Simulation summary

* zirconium(IV) silicate [I41/amd, No. 141], F–La defect pair (F_O–La_Zr), charge 0, atom: Si with 3 O at 1.59 Å and 1 F at 1.65 Å, 1.7 Å from the defect: PBEsol ΔSCF on r²SCAN geometries (remark: such values missed their lab check; the frozen core may make Si's shifts 10 to 20% too large) Si 2p core-level shift (CLS) referenced to the ideal bulk crystal 0.88 eV
* subsurface O migration toward the (111) surface of Pd, least strongly bound atom of the O adlayer (5.0 nm⁻², 3 per cell), from its lowest-energy site within 2.15 Å below the surface to its lowest-energy adsorption site, other adatoms remaining on the surface: r²SCAN+rVV10 on rescaled rev-vdW-DF2 geometries (remark: not checked against measurements) effective barrier for the overall process, ZPE not included 0.20 eV
* Al4Sb3As [P-43m, No. 215], B-on-Sb substitution (B_Sb), atomically ordered alloy: DD-RSH-CAM (remark: not converged with the cell's size; spin-orbit coupling matters here, and is left out) (-1/-2) double acceptor level above the valence band 0.39 eV, (-1/-2) double acceptor level below the conduction band 1.08 eV
* Mg adatom on bare NiAl(110), unreacted with the surface: RPBE (remark: the same calculation in r2SCAN+rVV10 missed its lab check) energy required to remove the adatom from the surface to vacuum as a free atom 1.36 eV
* magnesium monoxide, Li–Sc defect pair (Li_Mg–Sc_Mg), charge +1, spin 1/2, about Cs symmetry, nucleus: O with 6 Mg at 2.08 to 2.14 Å, 2.93 Å from the atom with the most spin, mean of 2 alike: r²SCAN on HSE06 geometries (remark: HSE06, which gave the structure, may spread the hole too far) quadrupolar coupling constant χ of oxygen-17 -0.88 MHz, N↑ − N↓ in the atom's Voronoi cell 0.046 electrons
* Ag diffusion along the Σ5 (310)[001] symmetric tilt grain boundary in fcc Rh: PBEsol (remark: the same calculation in r2SCAN missed its lab check) migration barrier of the Ag_Rh–V_Rh complex in the [001] direction 1.46 eV, migration barrier of the Ag_Rh–V_Rh complex in the [1-30] direction 1.51 eV
* gaseous MoO2Cl(NEtMe), name: chloro(ethylmethylamido)dioxomolybdenum: G0W0@ωB97X-D3(BJ)//ωB97X-D3(BJ) (remark: not checked against measurements) E_B of occupied level 1 (numbered from the HOMO, degenerate levels grouped) 9.8 eV, E_B of occupied level 2 (numbered from the HOMO, degenerate levels grouped) 11.2 eV, E_B of occupied level 3 (numbered from the HOMO, degenerate levels grouped) 11.6 eV, E_B of occupied level 4 (numbered from the HOMO, degenerate levels grouped) 11.8 eV, E_B of occupied level 5 (numbered from the HOMO, degenerate levels grouped) 12.7 eV, E_B of occupied level 6 (numbered from the HOMO, degenerate levels grouped) 13.3 eV
* BH3* + F* → BH2* + HF* on Pt(111): harmonic transition-state theory on RPBE//rev-vdW-DF2 (remark: only an estimate, as no saddle converged) log10 of the reverse rate coefficient in s⁻¹ per surface site at 300 °C, for unit coverages of the reacting species 3.4
* reaction Ta(CH3)3Cl2* → Ta(CH3)2Cl2* + CH3* on Al-terminated Al3Ta(110) precovered with 3.6 CH3CH(CH2)CH3 per nm², surface cell area 1.4 nm²: harmonic transition-state theory on RPBE//rev-vdW-DF2 (remark: may be too fast, as any rise to the separated fragments isn't counted; DFT didn't follow the whole path; the reactant is unbound in this method, so this means little) base-10 logarithm of the forward reaction rate constant in s⁻¹ at 200 °C -7.3, base-10 logarithm of the forward reaction rate constant in s⁻¹ at 300 °C -4.0, base-10 logarithm of the forward reaction rate constant in s⁻¹ at 400 °C -1.6
* O vacancy with added H and OH near the interface of SiO2 on Si(001) (model 3), 5.6 Å into the a-SiO2 from interface 1: r2SCAN (remark: one site in one model; shallow levels aren't counted; a lower structure may be missing) stable charge state throughout the Si band gap 0.00 e
* reaction Al(CH3CH(CH2)CH3)3(g) + Ru(CO)5(g) → RuAl(s) + 3 CH3C(CH2)CH3(g) + 5 CO(g) + 3/2 H2(g): ωB97M(2) with measured sublimation enthalpies and rev-vdW-DF2's formation energy of the solid (remark: the same calculation in ωB97M-V missed its lab check) heat of reaction at 298 K (ΔH) 3.12 eV
* α-cristobalite SiO2(101) with 4.9 single silanols per nm², band of the rock of CH3 bonded to C (mixed with the skeletal bend at O bonded to two Al and C; skeletal bend at Al bonded to C and three O; the 5th highest in wavenumber of 5 such; 3 modes per cell) at the reacting site after the step O-SiMe3* + [AlMe2(OiPr)]2 → O-Al2Me3(OiPr)2* + SiMe4 (earlier: SiMe3(NMe2) binds at O-H and loses NMe2 as HNMe2), 1.6 nm² cell: rev-vdW-DF2 (remark: such values missed their lab check in r2SCAN+rVV10; the product may have lower forms; less sure, as it couples to atoms that were held) ω_harm (intensity-weighted mean) 418 cm⁻¹
* amorphous Ga-Zn oxide (Ga:Zn = 1:5), O atom (bonded to 4 Zn; 3.51 Å from the defect) at an O vacancy (charge 0; the missing O was bonded to 4 Zn; nearest metals Zn at 1.5 Å, Zn at 1.5 Å, Zn at 1.9 Å, Zn at 2.4 Å and Zn at 3.4 Å): r2SCAN (remark: not checked against measurements; a learned potential made the glass; with the core hole its sign may differ) initial-state O 1s binding energy relative to the average for oxygen in the defect-free film 0.35 eV, initial-state chemical shift of the O 1s XPS binding energy from the same atom's defect-free value -0.21 eV
* gas-phase ligand exchange Cu(hfac)(vtms) + BH3 → CuH(vtms) + BH2OC(CF3)(CHC(CF3)(O)), hfac: hexafluoroacetylacetonate, vtms: vinyltrimethylsilane, SiC5H12: ωB97X-D3(BJ) entropy of reaction at 298 K and 1 bar 36.5 J/(mol K), ΣZPE(products) − ΣZPE(reactants) 8.6 kJ/mol
* amorphous form of Ga2O3, Ga atom (bonded to 4 O and 1 H; to 5 O without the defect; 1.98 Å from the defect) at an O vacancy holding two H (charge 0; as two H on metals; the missing O was bonded to 3 Ga; nearest metals Ga at 1.7 Å, Ga at 2.1 Å, Ga at 2.9 Å, Ga at 3.2 Å and Ga at 3.5 Å): r2SCAN (remark: such values missed their lab check; a learned potential made the glass) ⁷¹Ga quadrupole coupling constant (C_Q) 31.7 MHz, EFG tensor asymmetry 0.33
* Co dissolved interstitially in a-SiCN:H with 21% H, charge: +1, configurational average over supercells: r2SCAN (remark: the glass is a bond-switching model; the guest binds to a flaw of the glass in some cells) Bader charge on the cobalt (Co) atom before migration 0.52 e, net magnetic moment (spin) before the hop 1 μB, nearest-neighbour distance of Co in the initial state of migration 1.89 angstrom, strain energy of the amorphous host at the initial state of the hop 1.02 eV